We ran PBE on Ni2In-type Fe₂Ge and found that its calculated band gap is 0.00 eV.
When MnNbSi (P-62m, #189) (+1.5% (0001) biaxial strain) is calculated with PBEsol, the calculated band gap is 0.00 eV.
When cubic barium titanium oxide is calculated with GW (G0W0@PBE), the calculated band gap is 3.05 eV. Experimentally, BaTiO3 (Pm-3m) has a band gap of 3.41 eV (thermal gap from high-temperature equilibrium conductivity (above 600 C), conductivity minimum vs PO2).
When Rb2CaHfSe4 (C2/m) is calculated with HSE06@PBE, the calculated band gap is 1.94 eV.
We ran GW (G0W0@PBE) on ordered In₀.₅Al₀.₅N (P3m1, #156) and found that its calculated band gap is 1.71 eV. Experimentally, In0.5Al0.5N (alloy, wurtzite, P63mc) has an optical gap of 2.56 eV (film, sputtered on sapphire, degenerate n-type 10^20-10^21 cm-3, Burstein-Moss shifted).
When Co₃Ni₂Ru (P3m1, #156) is calculated with PBE, the calculated band gap is 0.00 eV.
We ran PBE on ordered In₀.₂₅Ga₀.₇₅Se₀.₇₅S₀.₂₅ (P3m1, #156) (uniaxially strained by +3% along [1-100]) and found that its calculated band gap is 0.34 eV.
We ran r²SCAN on SrPbTiSnO6 (Pmmm) (on the lattice of BaSrTiSnO6) and found that its calculated band gap is 3.08 eV.
When ordered Ta₀.₂₅Nb₀.₇₅P (Cmmm, #65) is calculated with r²SCAN, the calculated band gap is 0.00 eV.
When CdHgSTe (Pmm2) is calculated with WC, the calculated band gap is 0.00 eV.
When Fe₂Th (Fd-3m, #227) (at 12 GPa) is calculated with LDA (VWN), the calculated band gap is 0.00 eV.
When Ge3Si7 (Cm) (-1.2% uniaxial strain along [100]) is calculated with HSE06@PBE, the calculated band gap is 0.86 eV. In experiments on Si0.7Ge0.3 (alloy, amorphous), the optical gap is 1.5 eV (film, hydrogenated (a-SiGe:H), Tauc plot).
We ran PBEsol on Ni₄ZrSrP₄ (C2/m, #12) (-1.5% (100) biaxial strain, out-of-plane dimension fixed) and found that its calculated band gap is 0.00 eV.
When layered hexagonal scandium mononitride is calculated with B3LYP, the calculated band gap is 1.90 eV. Experiment gives ScN (Fm-3m) a band gap of 0.9 eV.
When ordered W₀.₅Mo₀.₅Se₁.₅Te₀.₅ (P3m1, #156) is calculated with PBE0, the calculated band gap is 1.74 eV.
When NiCo₃Si₈ (Pm-3m, #221) is calculated with LAK, the calculated band gap is 0.00 eV.